First-principles data

1. MnZnSSe (Cm): GGA-PBE (remark: doubtful) CBM effective mass 1.34 m_0
2. H2CoO2 (P-3m1), -1% biaxial strain in the (0001) plane: r²SCAN (remark: doubtful: the average over energy may be far from the value at the Fermi level itself, and can even change the other way) density of states within about 0.2 eV of the Fermi energy 0.989 states/eV per atom
3. SnSeTe (P63mc): PBE+D3(BJ) (remark: without LO-TO splitting) highest-frequency Γ mode without LO–TO splitting 165 1/cm
4. body-centered cubic gold: r²SCAN density of states within about 0.2 eV of the Fermi energy 0.274 states/eV per atom, mean Fermi velocity ⟨v$_F$⟩ 14.60 10⁵ m/s